Compound  Space group  Case  Theory  Remark  Result
monoclinic SiAsS₃  #12  -  rev-vdW-DF2  -  cell volume per atom 22.1 Å³/atom
MgIrRuFeC  Pmmm  -  r2SCAN meta-GGA  not the ground state  bulk modulus 209 GPa
orthorhombic ordered MgSe₀.₁₂₅Te₀.₈₇₅  #25  [010] axis strained uniaxially by +1.5%  DFT (PBEsol)  -  m_e* 0.18 m0
tetragonal ordered Ta₀.₈Nb₀.₂Mo  #123  sheared by +2.25% between the [100] and [001] axes  SCAN  -  density of states within about 0.2 eV of the Fermi energy 0.621 states/eV per atom
hexagonal lutetium copper tin selenide Lu₃CuSnSe₇  #173  -  r2SCAN meta-GGA  -  m_e* 0.39 m0
tetragonal iron bismuth oxide FeBiO₄  #88  -  DFT (PBEsol)  -  single-crystal elastic constant C13 80.67 GPa; single-crystal elastic constant C33 146.4 GPa; single-crystal elastic constant C44 38.30 GPa; maximum local spin moment 2.147 μ_B; VRH Poisson's ratio 0.369; longitudinal wave speed c_L in a polycrystal 4.770 km s⁻¹
tetragonal MnAu₉Cu₂ intermetallic  #123  -  DFT-LDA  -  total magnetic moment per atom 0.36 μB per atom
monoclinic ordered Mg₀.₅Zn₀.₅Te₀.₂₅S₀.₇₅  #8  -  LDA+U  doubtful  reciprocal of the direction-averaged inverse hole effective mass 0.448 m0
Ta2Ni2Zn3  C2/m  -  r2SCAN meta-GGA  -  density of states within about 0.2 eV of the Fermi energy 0.557 states/eV per atom
PbCd2SSe2  Cm  on the lattice of HgCd2SSe2  r2SCAN meta-GGA  -  reciprocal of the direction-averaged inverse hole effective mass 0.899 m0
cubic zirconium gold sulfide ZrAu₃S₄  #215  -  DFT (PBEsol)  -  bulk modulus 31 GPa
trigonal calcium tin sulfide CaSn₂S₃  #164  at a pressure of 1.5 GPa  DFT-LDA  -  median photon energy hν for optical transitions 3.232 eV
tetragonal ordered PbS₀.₄Se₀.₂Te₀.₄  #107  +2% (110) biaxial strain  DFT (PBEsol)  -  m_e* 0.40 m0
orthorhombic hafnium cobalt ruthenium silicide Hf₃Co₂Ru₂Si₅  #25  -  r2SCAN meta-GGA  -  computed band gap 0.00 eV
tetragonal iron boride Fe₃B₂  #127  at a pressure of 3 GPa  DFT (PBEsol)  doubtful  length of lattice vector c 2.821 Å
C6H10S6  C2  at 6 GPa  HSE12  -  computed band gap 2.78 eV
tetragonal Fe₇Sn intermetallic  #139  -  BEEF-vdW  -  computed band gap 0.00 eV
rhombohedral platinum telluride PtTe  #166  -  vdW-DF-C09  -  density of states within about 0.2 eV of the Fermi energy 0.465 states/eV per atom; average Fermi velocity 8.037 10⁵ m/s
triclinic C₄H₅IN₂O  #2  -1.5% (010) biaxial strain  r2SCAN+D3(BJ)  doubtful  m_e* 1.46 m0
monoclinic Y₂O₃  #12  -  GLLB-SC  doubtful  reciprocal of the direction-averaged inverse hole effective mass 1.772 m0
GeP2  Pa-3  -  TASK  -  computed band gap 0.00 eV
orthorhombic manganese boride MnB₄  #58  -  v2-sregTM  -  total magnetic moment per atom 0.12 μB per atom
monoclinic ordered PbMg₃Se₃.₅S₀.₅  #8  -  DFT (PBEsol)  doubtful: it relaxed to a cell whose proportions differ from the given one's by over 8%  reciprocal of the direction-averaged inverse hole effective mass 0.469 m0
monoclinic lanthanum scandium bismuth sulfide La₂Sc₄Bi₂S  #8  -  MACE-MPA-0 (machine-learned potential)  -  bulk modulus 49 GPa
rhombohedral yttrium scandium indium oxide Y₂ScInO₆  #148  -  DFT (PBEsol)  -  formation enthalpy -3.09 eV/atom
rhombohedral MoTiCSi  #160  -  DFT-LDA  -  density of states within about 0.2 eV of the Fermi energy 0.773 states/eV per atom; average Fermi velocity 3.395 10⁵ m/s
tetragonal V₅WRu₄ intermetallic  #123  -  MACE-MPA-0 (machine-learned potential)  -  single-crystal elastic constant C44 94.20 GPa; VRH Poisson's ratio 0.355; longitudinal wave speed c_L in a polycrystal 5.813 km s⁻¹; S-wave velocity of the polycrystalline material 2.753 km s⁻¹; Debye temperature (elastic) 383.8 K
orthorhombic ordered Si₀.₅Ge₀.₅  #51  -  HSE06 hybrid DFT  -  total-energy difference E − E(ordered P4322) -0.093 meV per atom
rhombohedral niobium molybdenum carbide Nb₃MoC₄  #166  -  BEEF-vdW  -  computed band gap 0.00 eV
tetragonal ordered Cs₀.₅K₀.₅TlPb  #99  -  PET-MAD-S 1.6 (machine-learned potential)  -  arithmetic mean of the Voigt and Reuss shear moduli 7.39 GPa; Young's modulus (Voigt–Reuss–Hill average) 18.72 GPa; single-crystal elastic constant C11 24.53 GPa; single-crystal elastic constant C12 11.69 GPa; single-crystal elastic constant C13 7.46 GPa; single-crystal elastic constant C33 19.80 GPa
monoclinic ordered Cd₀.₂Zn₀.₈Se₀.₆Te₀.₄  #8  -  HSE06 hybrid DFT  -  computed band gap 1.71 eV
trigonal barium zinc arsenide BaZn₂As₂  #164  +2% (0001) biaxial strain  r2SCAN-L  -  energy at which optical absorption first reaches 10 per micrometre 1.587 eV; reflectance at 589 nm 41.48 %; n(589 nm) 3.964; extinction coefficient k at 589 nm 1.567; n(193 nm) 1.059; extinction coefficient k at 193 nm 2.199